First-principles data

formula	space group	case	functional	remark	result
MoS2Se2Ta	P2/m	-	EV93	-	density of states within about 0.4 eV of the Fermi level 0.495 states/eV per atom
As3Ca3Hg2P	Cm	-	PBEsol	-	volume 22.7 Å³ per atom
K2PbSeTe	P21/m	-	HSE06	-	mean electron effective mass 0.38 electron masses
O5Sr2Zn3	-	(010) thin film, film thickness ~8 Å, plane indexed on the ordered lattice, Mg replacing the outermost Zn atoms	sX-LDA	-	ionization potential 5.51 eV
Br2Cl4LuSc	C2	-	SCAN	doubtful: it includes the strain energy of another functional's geometry	energy of mixing from ScCl2Br and LuCl2Br in the C2/m structure 1.108 meV/atom
Cl2FHSr2	P-4m2	Se at the Cl position, 1/16 substitution	PBE0	-	computed widest gap near the Fermi level 3.460 eV; computed gap between filled and empty levels 2.168 eV; net spin moment of the cell 1 μB; largest spin moment on one atom 0.682 μB
Hf3NZn3	Fd-3m	-	PBEsol	-	formation energy -0.78 eV per atom
Ir3V2Zn	P4/mmm	-	HSE06	-	density of states within about 0.2 eV of the Fermi level 0.680 states/eV per atom
CaZn5Zr4 (110) surface	P4/mmm	slab thickness = 9.5 Å	PBEsol	-	density of states within about 0.2 eV of the Fermi level 0.885 states/eV per atom
CoNi4Pt5	P4/mmm	-	PBEsol	-	net magnetic moment 0.64 μB per atom
BaCaBiBr	R-3m	-	optB88-vdW	doubtful	mean electron effective mass 0.59 electron masses
Nb8Pd	I4/mmm	neutral Nb vacancy (14-fold site), periodic cell with 27 atoms	r2SCAN	doubtful: the result may have an error that comes from the set-up or the analysis	mean outward shift of the defect site's first shell of neighbours -0.027 Å
MgTiZn2 (110) surface	Fm-3m	slab thickness = 4.5 Å	PBEsol	-	surface energy 1.21 J/m²
CNiO5	P1	2D sheet, layer count 2	LDA+U	doubtful: the run may have ended in a false, metastable or unconverged electronic or spin state	net magnetic moment 0.29 μB per atom
L12 CrNi3	Pm-3m	-	PBEsol+DMFT	-	largest lasting moment of a d shell in the paramagnet 2.548 μB; largest instantaneous moment of a d shell 3.090 μB
NbPd	P4/mmm	-	SCAN+rVV10	-	formation energy -0.36 eV per atom
Al2SnTe	I-42d	-	r2SCAN	-	density 4.116 g/cm³; mean distance to the nearest neighbour 2.671 Å; lattice constant a 6.219 Å; lattice constant c 12.53 Å; mean distance from Sn to its 4 nearest neighbours 2.641 Å
Pb3Se4Sn (100) surface	I4/mmm	slab thickness = 9.1 Å	HSE06	-	computed band gap 0.86 eV
K2SBr5Cl	I4mm	-	TPSS	-	mean electron effective mass 0.42 electron masses
Ga4As3Bi	C2	Ge substituting for As (site 1 of 2), 1 in 18	r2SCAN	-	lattice constant a 8.282 Å; lattice constant b 11.76 Å; lattice constant c 4.095 Å; mean distance from the doped site to its 4 nearest neighbours 2.446 Å; change in volume per atom -0.099 %
Sn4S3SeTe4	Cm	neutral Se vacancy, 48-atom cell	r2SCAN+SOC	-	density of states within about 0.4 eV of the Fermi level 0.253 states/eV per atom
MnFe4Ni2Ga	Amm2	-	r2SCAN	-	net magnetic moment 1.98 μB per atom
Ir2RuSi2Ta	I4mm	-	PBEsol	-	volume 13.6 Å³ per atom
Cu2MgSe2 (11-20) surface	R-3m	slab thickness = 3.9 Å	PBEsol+D3	-	computed smallest direct gap 1.628 eV